Computed values

When the reaction Si-O + H2 → Si-H + H-O of one molecule with one Si-O bond in amorphous Si40O70 (SiOₓ, x = 1.75) (at one 1.65 Å bond picked for a low transition state, with the attacked Si bonded to 3 O and 1 Si, and the leaving O to 2 Si at an angle of 135° to the bond, in the product) is calculated with r2SCAN+rVV10 (remark: the glass is a bond-switching model), the net Bader charge of the silicon atom under attack is 2.45 e, the partial charge (Bader) on the leaving O is -1.48 e, the atoms-in-molecules (AIM) net charge of the molecule's attacking hydrogen is -0.64 e and the Bader charge q(H) of the transferred atom is 0.67 e.
When the reaction Si-CH3 + H2S → Si-SH + CH4 of one molecule with one Si-CH3 bond in hydrogenated amorphous SiC with 42 atomic percent hydrogen (simulated as Si40C44H60) (at one 1.87 Å bond picked for a low transition state, with the attacked Si bonded to 1 H and 3 C, and the leaving C to 3 H and 1 Si at angles of 107°, 112° and 114° to the bond, in the product) is calculated with r2SCAN+rVV10 (remark: the glass is a bond-switching model), the net Bader charge of the silicon atom under attack is 2.64 e and the partial charge (Bader) on the molecule's S is -0.64 e.
When the reaction Si-H + NH3 → Si-NH2 + H2 of one molecule with one Si-H bond in Si-rich hydrogenated amorphous silicon nitride (a-SiN:H, 13 at.% H, Si52N56H16 supercell) (at one 1.48 Å bond picked for a low transition state, with the attacked Si bonded to 1 H and 3 N, and the leaving H to 1 Si, with the molecule beside it, before it reacts) is calculated with r2SCAN+rVV10 (remark: the glass is a bond-switching model; other bonds change too), the net Bader charge of the silicon atom under attack is 2.99 e, the partial charge (Bader) on the leaving H is -0.68 e, the partial charge (Bader) on the molecule's N is -1.33 e and the Bader charge q(H) of the transferred atom is 0.43 e.
We ran r2SCAN+rVV10 on the reaction Si-H + HBr → Si-Br + H2 of one molecule with one Si-H bond in a-Si:H with C_H = 10 at.% (simulation cell: H12Si108) (at one 1.49 Å bond picked for a low transition state, with the attacked Si bonded to H at 1.49, Si at 2.32, Si at 2.32 and Si at 2.35 Å, and the leaving H to 1 Si, at the transition state) (remark: a learned potential made the glass; other bonds change too; the highest of 3 saddles; a higher saddle may lie on the way) and found that its net Bader charge of the silicon atom under attack is -0.02 e, its partial charge (Bader) on the leaving H is -0.47 e, its partial charge (Bader) on the molecule's Br is -0.45 e and its Bader charge q(H) of the transferred atom is 0.25 e.
When the reaction Si-O + H2 → Si-H + H-O of one molecule with one Si-O bond in normal-density amorphous SiO2 generated by bond switching (at one 1.6 Å bond picked as typical, with the attacked Si bonded to 4 O, and the leaving O to 2 Si at an angle of 147° to the bond, before the molecule comes) is calculated with r2SCAN+rVV10 (remark: the glass is a bond-switching model), the net Bader charge of the silicon atom under attack is 3.27 e and the partial charge (Bader) on the leaving O is -1.63 e.
We ran r2SCAN+rVV10 on the reaction Si-O + HBr → Si-Br + H-O of one molecule with one Si-O bond in non-crystalline Si4O5N2 (at one 1.64 Å bond picked for a low transition state and for a low product, with the attacked Si bonded to 3 O and 1 N, and the leaving O to 2 Si at an angle of 94° to the bond, at the transition state) (remark: a learned potential made the glass) and found that its net Bader charge of the silicon atom under attack is 3.18 e, its partial charge (Bader) on the leaving O is -1.56 e, its partial charge (Bader) on the molecule's Br is -0.69 e and its Bader charge q(H) of the transferred atom is 0.66 e.
We ran r2SCAN+rVV10 on the reaction Si-C + CH3OH → Si-OCH3 + H-C of one molecule with one Si-C bond in a-SiOC (9 at.% C, H-free, Si42C10O64 supercell) (at one 1.93 Å bond picked as typical, with the attacked Si bonded to 2 O and 2 C, and the leaving C to 4 Si at angles of 109°, 113° and 117° to the bond, with the molecule beside it, before it reacts) (remark: the glass is a bond-switching model; other bonds change too) and found that its net Bader charge of the silicon atom under attack is 2.99 e, its partial charge (Bader) on the leaving C is -2.75 e, its partial charge (Bader) on the molecule's O is -1.29 e and its Bader charge q(H) of the transferred atom is 0.68 e.
We ran r2SCAN+rVV10 on the reaction Si-O + HBr → Si-Br + H-O of one molecule with one Si-O bond in non-crystalline La2Si2O7 (at one 1.66 Å bond picked for a low transition state, with the attacked Si bonded to 4 O, and the leaving O to 2 Si at an angle of 123° to the bond, in the product) (remark: a learned potential made the glass; other bonds change too) and found that its net Bader charge of the silicon atom under attack is 3.10 e, its partial charge (Bader) on the leaving O is -1.49 e, its partial charge (Bader) on the molecule's Br is -0.70 e and its Bader charge q(H) of the transferred atom is 0.64 e.
We ran r2SCAN+rVV10 on the reaction Si-C + H2S → Si-SH + H-C of one molecule with one Si-C bond in hybrid organosilica glass (SiCOH) with CH2 substituted for one in four bridging oxygens (simulation cell Si32C16O48H32) (at one 1.86 Å bond picked as typical, with the attacked Si bonded to 2 O and 2 C, and the leaving C to 2 H and 2 Si at angles of 107°, 110° and 115° to the bond, in the product) (remark: the glass is a bond-switching model) and found that its net Bader charge of the silicon atom under attack is 2.96 e, its partial charge (Bader) on the leaving C is -0.67 e, its partial charge (Bader) on the molecule's S is -0.66 e and its Bader charge q(H) of the transferred atom is 0.00 e.
We ran r2SCAN+rVV10 on the reaction Si-O + HF → Si-F + H-O of one molecule with one Si-O bond in non-crystalline Y2Si2O7 (at one 1.64 Å bond picked as typical, with the attacked Si bonded to 4 O, and the leaving O to 2 Si at an angle of 134° to the bond, with the molecule beside it, before it reacts) (remark: a learned potential made the glass; other bonds change too) and found that its net Bader charge of the silicon atom under attack is 3.21 e, its partial charge (Bader) on the leaving O is -1.60 e, its partial charge (Bader) on the molecule's F is -0.82 e and its Bader charge q(H) of the transferred atom is 0.72 e.
When the reaction Si-O + HCl → Si-Cl + H-O of one molecule with one Si-O bond in Si40O40N18C10H14 model of amorphous SiOCN with 11 at.% hydrogen (at one 1.62 Å bond picked as typical, with the attacked Si bonded to 3 O and 1 N, and the leaving O to 2 Si at an angle of 120° to the bond, before the molecule comes) is calculated with r2SCAN+rVV10 (remark: the glass is a bond-switching model), the net Bader charge of the silicon atom under attack is 3.21 e and the partial charge (Bader) on the leaving O is -1.64 e.
We ran r2SCAN+rVV10 on the reaction Si-N + H2 → Si-H + H-N of one molecule with one Si-N bond in hydrogenated amorphous silicon carbonitride (a-SiCN:H, 21 at.% H, Si46N32C26H28 cell) (at one 1.87 Å bond picked for a low transition state, with the attacked Si bonded to 3 N and 1 C, and the leaving N to 3 Si at angles of 108° and 133° to the bond, in the product) (remark: the glass is a bond-switching model) and found that its net Bader charge of the silicon atom under attack is 2.91 e, its partial charge (Bader) on the leaving N is -2.00 e, its atoms-in-molecules (AIM) net charge of the molecule's attacking hydrogen is -0.68 e and its Bader charge q(H) of the transferred atom is 0.44 e.